CH₃ adsorbed on (110)-oriented, Al/Co-terminated CoAl after prior adsorption of 7.7 Al(CH₃) per nm², lateral cell area: 0.91 nm² by rev-vdW-DF2 => work function change on adsorption -0.15 eV, highest harmonic wavenumber of the adsorbate 2949 cm-1